LDA gives Na2Sc2SeTe3 [C2, #5] a volume of 30.7 Å³/atom. PBEsol gives SiWO5 [C2/c, #15] an energy of formation of -2.43 eV/atom. r²SCAN predicts that Ti3C2N [P-3m1] (+2.4% uniaxial strain along [1-100]) has a mean transverse strain of -0.435 %. SOGGA predicts that B2AsSb [R3m, #160] (-1.5% [1-100] uniaxial strain) has a computed band gap of 0.28 eV. vdW-DF-cx gives Y2ZnIn [P4/mmm, #123] a bulk modulus of 65 GPa. PBEsol+D3(BJ) predicts that KLaSTe [R3m, #160] has a computed band gap of 1.66 eV. r²SCAN+SOC gives ZnCuAg4 [C2/m] a density of states within about 0.2 eV of the Fermi level of 0.258 states/eV per atom. HSE06 predicts that ReAlSn [I4mm, #107] has a computed smallest direct gap of 1.531 eV. MGGAC gives MgZnSe2 [R3m, #160] a hole mass (harmonic mean over directions) of 0.459 m_e. SevenNet-l3i5 (machine-learned potential) gives Mg2Pd [I4/mcm, #140] an energy of formation of -0.52 eV/atom. MACE-MPA-0 (machine-learned potential) gives Pt2Co3 [R-3m] (on the lattice of Pt2Cu3) (remark: without LO-TO splitting) a top optical phonon of 232 cm-1. r²SCAN gives V3Zn6Al2Ga [C2/m, #12] (pressure: 8 GPa) (remark: without LO-TO splitting) a top optical phonon of 388 cm-1.